{"formula": "Al₃N₈Sc₅", "sg": "No. 81", "case": "phosphorus at the nitrogen position (next to 2 Al and 2 Sc), substituted fraction x = 1/16", "xc": "HSE06", "ΔE_sub [eV]": 2.63}
{"formula": "LiLuS2", "sg": "R-3m", "case": "N substituting for S, 1 in 14", "xc": "HSE06", "remark": "doubtful: it includes the strain energy of another functional's geometry", "ΔE_sub [eV]": 4.14}
{"formula": "Al₂GaIn₄N₇", "sg": "No. 8", "case": "lead at the indium position (site 1 of 4), substituted fraction x = 1/8", "xc": "HSE06", "remark": "doubtful: it includes the strain energy of another functional's geometry", "ΔE_sub [eV]": 2.70}
{"formula": "InO₄V-I", "case": "titanium at the indium position (site 2 of 2), substituted fraction x = 1/4", "xc": "GGA-PBEsol", "ΔE_sub [eV]": -3.35}